PBEsol on r²SCAN geometries run on Ag_Hf substitutional defect in amorphous Hf41Si11N48, arithmetic mean over sites (remark: not checked against measurements; a learned potential made the glass) finished: substitution energy (against bulk Ag and bulk Hf) = 3.78 eV
LDA run on polar o-Hf0.5Zr0.5O2 with 6.25% of the cations replaced by La and 1.56% of the O sites left vacant as compensation, on a (001) polar-phase template at +1% epitaxial strain, in its own energetically favored orientation, one Hf15Zr15La2O63 quasirandom configuration (remark: not checked against measurements) finished: shortest edge of the pseudocubic cell = 4.996 Å, middle edge of the pseudocubic cell = 5.072 Å, longest edge of the pseudocubic cell = 5.277 Å
HISS run on complex of one oxygen vacancy and 2 fluorine atoms near the a-Al2O3/a-SiO2 interface, z = 0.6 Å into amorphous Al2O3, with z = 0 at interface 1 (remark: one site in one model; a lower structure may be missing; not checked against measurements) finished: binding energy (positive if bound) relative to 2 free F atoms (Fermi level at the VBM of amorphous Al2O3) = 3.94 eV, binding energy (positive if bound) relative to 2 free F atoms (Fermi level at mid-gap of amorphous Al2O3) = 10.45 eV
rev-vdW-DF2//r²SCAN+rVV10 run on Br-covered Si(111), reaction H2(g) + Br* → H* + HBr(g) (exchange with a surface group; the two bonds swap partners) at a surface Si atom, surface cell area 1.15 nm² (remark: not checked against measurements; a higher saddle may lie on the way) finished: activation barrier (from the adsorbed state) = 1.27 eV, transition-state energy (relative to the separated reactants) = 2.14 eV, reverse barrier (from the adsorbed products) = 1.66 eV, overall barrier (largest rise from any state to a later one, desorption included) = 2.14 eV
HISS run on phosphorus replacing a dangling-bond silicon atom back-bonded to three oxygen atoms close to the interface of SiO2 with the polar surfaces of 4H-SiC, 4.6 Å into the amorphous SiO2 from interface 1, the Si face (0001) of 4H-SiC against SiO2 (remark: one site in one model; the same calculation in HSE06 missed its lab check) finished: transition level above valence band of 4H-SiC (+1/0) = 0.14 eV
r²SCAN-D4//ωB97X-D3(BJ) run on gas-phase dissociative electron attachment e⁻ + ZrMeCl → ZrCl + CH3⁻ (remark: not checked against measurements; a ground state's spin is unsure) finished: thermochemical threshold energy at 0 K = 3.02 eV
PBEsol run on tetragonal (P42/nmc) HfO2 with Gd on 3.12% of the cation sites and Nb on 3.12% of the cation sites, stress-free, one quasi-random Hf30GdNbO64 cell (remark: the same calculation in r2SCAN+rVV10 missed its lab check) finished: energy relative to the polar Pca21 phase = 62.8 meV per formula unit
ωB97M-V//ωB97X-D3(BJ) run on gas-phase dissociative ionization e⁻ + AlMe2(dmp) → AlMe(dmp)⁺ + CH3 + 2 e⁻, dmp: 3-dimethylaminopropyl (remark: not checked against measurements) finished: thermochemical threshold energy at 0 K = 8.32 eV
r²SCAN+rVV10 run on dehydrated amorphous SiO2 with strained, exposed Si sites and 1.4 free OH/nm², N atom (bonded to 2 H and N) of intact adsorbed N2H4, 0.69 nm⁻² coverage (remark: one small patch, and a learned potential made the glass; the surface is metastable, as it has a lower form) finished: bond length N-H = 1.02 Å, bond length N-N = 1.46 Å, height above the adsorbate-free surface's top heavy atom = 0.5 Å
transition-state theory on optB88-vdW//r²SCAN+rVV10 run on clean Mo(110), H2 adsorbed on a full inhibitor layer of diethyl sulfide (bound by Et2S → C2H5S* + C2H5*; 2.6 per nm²), 1.54 nm² surface unit cell (remark: r2SCAN+rVV10 missed its lab check on layers' densities and losses; the reference surface relaxed to a lower form) finished: Arrhenius activation energy of molecular desorption (250 °C) = 0.00 eV, log10 of the rate constant of molecular desorption in s⁻¹ (150 °C) = 11.7, log10 of the rate constant of molecular desorption in s⁻¹ (250 °C) = 11.8, log10 of the rate constant of molecular desorption in s⁻¹ (350 °C) = 11.7, log10 of the rate constant of molecular desorption in s⁻¹ (450 °C) = 11.7
transition-state theory on rev-vdW-DF2 on r²SCAN+rVV10 geometries run on single HF molecule on freestanding graphene with a pore formed by removing one six-carbon ring and capping each of the 6 edge atoms with one H (remark: not checked against measurements; rough, by a factor of ten or more; no tunnelling) finished: log10 of the rate of crossing the barrier through the sheet in s⁻¹ (per opening, from the gas at 1 bar, 25 °C) = -8.2, log10 of the rate of crossing the barrier through the sheet in s⁻¹ (per opening, from the gas at 1 bar, 400 °C) = -0.6
B2GP-PLYP-D3(BJ)//ωB97X-D3(BJ) run on gas-phase dissociation Me2S2 → SMe + SMe, parent molecule: dimethyl disulfide (remark: not checked against measurements) finished: bond dissociation energy at 0 K = 2.63 eV
LDA run on rutile-structured TiO2 with Al-for-Ti and F-for-O substitutions (1 and 1, respectively, per 8-f.u. supercell), (110) film with in-plane lattice fixed to RuO2, most favorable arrangement found, space group Cm, No. 8, a ≤ b in the ideal rutile frame (remark: the same calculation in PBEsol on the r2SCAN+rVV10 structure missed its lab check) finished: optical permittivity along a = 6.62, optical permittivity along b = 6.62, optical permittivity along c = 7.24
optB88-vdW//rev-vdW-DF2 run on the reaction Ta(NH)F4* → TaF4* + NH* on N-terminated ε-TaN(10-11) (remark: the same calculation in rev-vdW-DF2 missed its lab check) finished: activation barrier from the adsorbed reactant = 0.51 eV
r²SCAN+rVV10 run on clean TaC(100) surface with an adsorbed Ti_6 cluster, energetically best mounded or standing shape finished: shortest Ti-Ti distance within the cluster = 2.42 Å, shortest distance to a surface C atom = 2.00 Å, net Bader charge on the cluster = 3.04 e, net Hirshfeld spin moment on the cluster = 3.0 μB, adhesion energy against the free cluster frozen in this shape (positive if bound) = 16.51 eV
rev-vdW-DF2//r²SCAN+rVV10 run on pristine TiN(100), HfCl4 adsorbed on a full inhibitor layer of acetic acid (bound by AcOH → C2H3O2* + ½ H2; 5.6 per nm²), 1.78 nm² surface unit cell (remark: not checked against measurements) finished: molecular adsorption energy (negative if bound) = -0.28 eV
r2SCAN run on amorphous In-Ga-Zn oxide (In:Ga:Zn = 1:3:6), O atom (neighbours Zn at 1.88 Å (which has 4 O), Zn at 1.94 Å (3 O), In at 2.11 Å (5 O), Zn at 2.41 Å (5 O); 3.21 Å from the defect) at an O vacancy (charge 0; the missing O was bonded to 1 Ga and 3 Zn; nearest metals Zn at 1.5 Å, Zn at 1.6 Å, Zn at 1.9 Å, Ga at 2.6 Å and Zn at 3.1 Å) (remark: such values missed their lab check; a learned potential made the glass; includes a lasting rearrangement of the glass) finished: quadrupole coupling C_Q of ¹⁷O = 4.21 MHz, field-gradient asymmetry η = 0.48
r²SCAN+rVV10 on rescaled rev-vdW-DF2 geometries run on W in place of one Si atom in the top plane of the Si-terminated C49-TiSi2(021) surface, axes a < c < b (remark: the same calculation in rev-vdW-DF2 missed its lab check on pure metals; the real surface would probably be partly covered by its own adatoms; metastable, as the impurity lies lower away from the site) finished: substitution energy (W taken from solid W, Si returned to solid Si) = 2.82 eV, segregation energy (from the like site 5.4 Å deep, negative if this site is favored) = 0.88 eV
RPBE//rev-vdW-DF2 run on NiSi (Pnma), (100) surface, outer planes as cut: Ni/Ni/Si/Si at depths of 0.0/0.1/1.0/1.7 Å, axes: 5.2 × 3.4 × 5.6 Å (remark: not checked against measurements) finished: surface energy (at mid-range chemical potentials) = 2.24 J/m²
HSE06 on r²SCAN+rVV10 geometries run on zinc-blende phase of Al0.75Sc0.25N in which zinc substitution for 6.25% of the cations is compensated by vacancies on 2.08% of the nitrogen sublattice, zero stress, one Al33Sc12Zn3N47 special quasirandom structure (SQS) (remark: not checked against measurements) finished: energy relative to the wurtzite phase = 106.9 meV per formula unit
PW6B95-D3(BJ)//ωB97X-D3(BJ) run on gas-phase reaction MoOF4 + Si(OH)2(OSiH3)2 → MoO(OSi(OH)(OSiH3)2)F3 + HF, second reactant: a molecular model of a geminal silanol; surface modeled: silica (remark: not checked against measurements; the new group bends back onto the metal, which a surface may not allow) finished: reaction enthalpy at 298 K = -18.4 kJ/mol
rev-vdW-DF2//r²SCAN+rVV10 run on W native oxide, modeled as a-WO3 with 4.1 OH/nm², reaction O-H* + HfCl4 → O-HfCl3* + HCl at a full inhibitor layer of acetic acid (bound by AcOH + OH* → C2H3O2* + H2O; 3.4 per nm²), 1.46 nm² surface unit cell (remark: not checked against measurements; one patch of a glass that a learned potential made) finished: reaction energy (from the separated reactants to the adsorbed products) = -0.47 eV, reaction energy (from the separated reactants to the separated products) = -0.17 eV
r2SCAN run on a-Ga-Zn-O (cation ratio Ga:Zn = 1:5), O atom (bonded to 4 Zn; 2.91 Å from the defect) at an O vacancy holding two H (charge +2; as one H on metal and a hydroxyl; the missing O was bonded to 4 Zn; nearest metals Zn at 2.1 Å, Zn at 2.2 Å, Zn at 2.3 Å, Zn at 2.8 Å and Zn at 3.7 Å) (remark: such values missed their lab check; a learned potential made the glass) finished: quadrupole coupling C_Q of ¹⁷O = 3.24 MHz, field-gradient asymmetry η = 0.50
HSE06 on r²SCAN geometries run on gallium antimonide GaSb (F-43m), 30-degree Shockley partial, Burgers vector 1/6⟨112⟩, line along ⟨110⟩, glide plane (111), core structure: Ga core: glide set, with its core atoms paired along the line; Sb core: glide set, unreconstructed, dipole array with cores 21 Å apart (remark: the same calculation in r2SCAN missed its lab check; the cell has little or no gap, so it may not be converged; the structures' cores lie at unlike spacings) finished: core energy above that of the lowest structure in r2SCAN (mean of the Ga and Sb cores) = 0.057 eV/Å